Computed values

formula, space group, case, experiment, functional, remark, heat of formation [eV per atom]
NaAlAsI, Fmmm, -, -, PET-OMAD-S (machine-learned potential), -, -0.50
η-Zr4Ru2N, -, -, -, PBEsol, -, -0.90
Cu2NCl, C2, -, -, PBEsol, -, 0.17
Ga2Al2Sb3As, Pm, -, -, PET-OMAD-S (machine-learned potential), -, -0.17
AgAu, P4/mmm, -, "Ag0.5Au0.5 (alloy, Fm-3m): formation enthalpy -0.95 kcal/mol, or -0.0412 eV/atom (solid solution)", PBEsol, -, -0.06
HgCd2ZnO4, P3m1, -, -, SevenNet-0 (machine-learned potential), -, -0.90
1T-SnSSe, -, -, -, PET-OMat-S+D3(BJ) (machine-learned potential), -, -0.45
Sn3GeTe4Se4, -, two-dimensional structure, -, PBE, doubtful: it includes the strain energy of another functional's geometry, -0.11
Ti2TaRu3, Cmmm, -, -, PBEsol, -, -0.60
In2Ga2AlPAs4, Cm, -, -, LAK, doubtful: it includes the strain energy of another functional's geometry, -0.48
HfZrN2Cl2, R3m, "two-dimensional structure, 1 layer", -, SevenNet-l3i5+D3(BJ) (machine-learned potential), -, -1.93
In4Al4P4SbAs3, Cm, -, -, SevenNet-l3i5 (machine-learned potential), -, -0.34
HfPtSSe3, Pm, "two-dimensional structure, 1 layer", -, LDA, doubtful: it includes the strain energy of another functional's geometry, -0.79
Hf3TiC4, R-3m, -, -, LDA, -, -0.98
TaWMo2, Fm-3m, -, -, PET-OMAD-S (machine-learned potential), -, -0.12
Na2Mn3O7, P-1, -, -, PBEsol, -, -1.84
PtPdNi2SiGe3, Pm, -, -, PBEsol, -, -0.48
Tl3AsSeS2, Cm, -, -, PBE, -, -0.32
In4P3N, P-43m, -, -, PBE, -, -0.06
MgSn2O5, Cmcm, -, -, r2SCAN, doubtful: it includes the strain energy of another functional's geometry, -2.17
VTeSe, P3m1, "two-dimensional structure, 1 layer", -, PBE+D3(BJ), -, -0.36
Ta2Nb2AsP3, C2, -, -, vdW-DF-cx, doubtful: it includes the strain energy of another functional's geometry, -0.91
NbNO, C2/m, -, -, r2SCAN, doubtful: it includes the strain energy of another functional's geometry, -1.99
wurtzite magnesium telluride, -, -, "formation enthalpy -208 kJ/mol (wurtzite (B4), 298 K)", PET-OMAD-S+D3(BJ) (machine-learned potential), -, -0.76